* MgCoAgIn (P-42m): PBEsol+DMFT largest local d moment surviving at long times in the paramagnet 1.068 μB, maximum instantaneous local moment of a d shell 1.588 μB, quasiparticle mass enhancement 2.588
* Fe6Cu3PdNi2 (P4/mmm): PBEsol+DMFT largest local d moment surviving at long times in the paramagnet 2.338 μB, maximum instantaneous local moment of a d shell 2.627 μB